When the band of the symmetric C-H stretch of CH3 bonded to N (3 modes per cell) at the reacting site after the step O-H* + Hf(NEtMe)4 → O-Hf(NEtMe)3* + HNEtMe on (101) surface of α-cristobalite SiO2 with 4.9 Q³ silanols/nm² (1.6 nm² per periodic cell) is calculated with rev-vdW-DF2 (remark: the product may have lower forms), the average length of the stretching bonds is 1.110 Å.
We ran r²SCAN+rVV10 on the band of the N-H stretch of weakly hydrogen-bonded NH bonded to three Ga (6 modes per cell) on GaN(10-10), with one NH2 on each top Ga and one H on each top N (1.0 nm² cell) and found that its average length of the stretching bonds is 1.027 Å, its k_∥ (Cartesian, interatomic, along the bond) is 37.3 eV/Å² and its d(H···N) is 2.27 Å.
We ran rev-vdW-DF2 on the band of the symmetric C-H stretch of CH3 bonded to Si (3 modes per cell) at the reacting site after the step O-H* + SiMe3Cl → O-SiMe3* + HCl on OH-terminated α-Al2O3(0001) with 15.3 bridging OH nm⁻² (1.4 nm² per periodic cell) (remark: the product may have lower forms) and found that its average length of the stretching bonds is 1.104 Å.
We ran r²SCAN+rVV10 on the band of the N-C stretch of CH3 bonded to N (mixed with the C-C stretch of CH3 bonded to C; the 2nd highest in wavenumber of 3 such; one mode per cell) at the reacting site after the step N-H* + Hf(NEtMe)4 → N-Hf(NEtMe)3* + HNEtMe on (0001) face of beta-Si3N4 carrying 6.0 NH2 sites and 6.0 NH sites per nm² (1.5 nm² per periodic cell) (remark: the product may have lower forms) and found that its average length of the stretching bonds is 1.451 Å, its k_∥ (Cartesian, interatomic, along the bond) is 19.5 eV/Å² and its fraction of the band's vibrational character from the assigned motion is 34 %.
When the band of the Si-O stretch of OH bonded to Si (mixed with the motion of the slab's own bonds; one mode per cell) on OH-modified Si(111) with one Si–OH bond at every surface Si atom (1.2 nm² per periodic cell) is calculated with r²SCAN+rVV10 (remark: an idealized termination), the average length of the stretching bonds is 1.672 Å and the k_∥ (Cartesian, interatomic, along the bond) is 22.8 eV/Å².
When the band of the Al-N stretch of NH bonded to Al and Hf (mixed with the Hf-N stretch of NH bonded to Al and Hf; wag of NH2 bonded to Al and Hf; one mode per cell) at the reacting site after the step N-H* + HfCl4 → N-HfCl3* + HCl on NH2/H-terminated AlN(10-10) (one NH2 on each surface Al, one H on each surface N) (0.9 nm² per periodic cell) is calculated with GGA-PBEsol (remark: the product may have lower forms), the average length of the stretching bonds is 1.842 Å.
We ran rev-vdW-DF2 on the band of the O-H stretch of OH bonded to Ga (one mode per cell) on a-InGaZnO4 terminated by OH at an areal density of 6.9 nm⁻² (1.2 nm² per periodic cell) (remark: one small patch, and a learned potential made the glass) and found that its average length of the stretching bonds is 0.973 Å.
When the band of the Ru-B stretch of B bonded to two Cl and three Ru (mixed with the skeletal bend at B bonded to two Cl and three Ru; one mode per cell) at the reacting site after the step BCl3 → BCl2* + Cl* on pristine Ru(0001) slab (1.0 nm² per periodic cell) is calculated with r²SCAN+rVV10 (remark: the product may have lower forms), the average length of the stretching bonds is 2.186 Å, the k_∥ (Cartesian, interatomic, along the bond) is 4.1 eV/Å² and the fraction of the band's vibrational character from the assigned motion is 57 %.
When the band of the symmetric As-H stretch of AsH2 bonded to Ge (one mode per cell) at the reacting site after the step AsH3(g) + H* → AsH2* + H2(g) (at a surface Ge atom) on H-terminated Ge(111) (1.2 nm² per periodic cell) is calculated with rev-vdW-DF2 (remark: the product may have lower forms), the average length of the stretching bonds is 1.538 Å.
When the band of the O-H stretch of hydrogen-bonded OH bonded to two Sr and Ti (4 modes per cell) on hydroxylated tetragonal SrTiO3(001), SrO-ended, with 3.3 OH that bridge two Sr and 3.3 lattice OH per nm² (1.2 nm² per periodic cell) is calculated with GGA-PBEsol (remark: the real surface's full reconstruction is left out), the average length of the stretching bonds is 1.040 Å.
We ran rev-vdW-DF2 on the band of the antisymmetric C-H stretch of CH3 bonded to C (the higher in wavenumber of 2 such; one mode per cell) at the reacting site after the step EtSH → SEt* + H* (EtSH dissociates at a bond to H) on bare Cu(111) (0.9 nm² cell) (remark: the product may have lower forms) and found that its average length of the stretching bonds is 1.102 Å.
When the band of the S-H stretch of SH2 bonded to Zn (the 2nd highest in wavenumber of 6 such; 3 modes per cell) on zinc-blende ZnS(110), with one H2S for each top Zn, a third of them split into SH and H (1.2 nm² cell) is calculated with r²SCAN+rVV10, the average length of the stretching bonds is 1.362 Å and the k_∥ (Cartesian, interatomic, along the bond) is 21.3 eV/Å².
When the band of the Si-H stretch of SiH bonded to three C (4 modes per cell) at the reacting site after the step Si-H* + MoO2Cl2 → Si-MoO2Cl* + HCl on (0001) face of 4H-SiC with each surface silicon capped by a single hydrogen atom (1.0 nm² per periodic cell) is calculated with r²SCAN+rVV10 (remark: the product may have lower forms), the average length of the stretching bonds is 1.484 Å and the k_∥ (Cartesian, interatomic, along the bond) is 16.3 eV/Å².
When the band of the antisymmetric Hf-O stretch of OH bonded to two Hf (mixed with the skeletal bend at Hf bonded to seven O; one mode per cell) at the reacting site after the step O-H* + HfI4 → O-HfI3* + HI on hydroxylated monoclinic HfO2(-111), with 2.3 terminal OH and 2.3 bridging OH per nm² (1.3 nm² cell) is calculated with GGA-PBEsol (remark: the product may have lower forms), the average length of the stretching bonds is 2.096 Å.
When the band of the symmetric C-H stretch of CH3 bonded to C (one mode per cell) at the reacting site after the step EtSH → SEt* + H* (EtSH dissociates at a bond to H) on pristine Co(0001) slab (0.8 nm² per periodic cell) is calculated with r²SCAN+rVV10 (remark: the product may have lower forms), the average length of the stretching bonds is 1.094 Å and the k_∥ (Cartesian, interatomic, along the bond) is 29.5 eV/Å².
When the band of the antisymmetric W-O stretch of O bonded to three W (the lower in wavenumber of 2 such; 8 modes per cell) on W(110), with half a layer of O in threefold hollows (2×1) (1.1 nm² cell) is calculated with r²SCAN+rVV10, the average length of the stretching bonds is 2.053 Å and the k_∥ (Cartesian, interatomic, along the bond) is 8.1 eV/Å².
When the band of the Si-Si stretch of SiH2 bonded to two Si (mixed with the motion of the slab's own bonds; Si-Si stretch of SiH2 bonded to Si; one mode per cell) at the reacting site after the step Si2H6(g) → Si2H5* + H* (at the two atoms of one dimer (bare Si and bare Si)) on clean Si0.75Ge0.25(001)-2×1 (2.4 nm² cell) is calculated with GGA-PBEsol (remark: the product may have lower forms), the average length of the stretching bonds is 2.344 Å.
When the band of the symmetric Ge-H stretch of GeH3 bonded to Si (2 modes per cell) at the reacting site after the step Ge2H6(g) → GeH3* + GeH3* (at the two atoms of one dimer (bare Si and bare Si)) on Si0.25Ge0.75(001)-2×1:H (termination intact outside the reaction site) (2.5 nm² per periodic cell) is calculated with GGA-PBEsol (remark: the product may have lower forms), the average length of the stretching bonds is 1.538 Å.
We ran r²SCAN+rVV10 on the band of the symmetric Mo-F stretch of F bonded to three Mo (one mode per cell) at the reacting site before the step F* + H* → HF (earlier: HF dissociates at a bond to H) on pristine Mo(110) slab (1.1 nm² per periodic cell) and found that its average length of the stretching bonds is 2.213 Å and its k_∥ (Cartesian, interatomic, along the bond) is 4.7 eV/Å².
When the band of the N-H stretch of NH bonded to three Ti (12 modes per cell) on TiN(111), with a full layer of NH in the places of the next N (0.9 nm² per periodic cell) is calculated with GGA-PBEsol (remark: an idealized termination), the average length of the stretching bonds is 1.024 Å.
We ran GGA-PBEsol on the band of the Mo-O stretch of OH bonded to Mo and Zn (mixed with the skeletal bend at Zn bonded to four O; bend of OH bonded to three Zn; one mode per cell) at the reacting site after the step O-H* + MoO2Cl2 → O-MoO2Cl* + HCl on hydroxylated (0001) face of wurtzite-phase ZnO with bridging OH at an areal density of 5.6 nm⁻² (1.1 nm² per periodic cell) (remark: the slab has an unscreened polarization field; the product may have lower forms) and found that its average length of the stretching bonds is 2.042 Å.